Calculated properties

Formula; Space group; Case; Method; Calculated E_gap [eV]
Ga4NAsSb2; P3m1; -; DFT-HSE06; 0.00
HgHfO3; R-3; at 6 GPa; HSE06@PBE; 3.18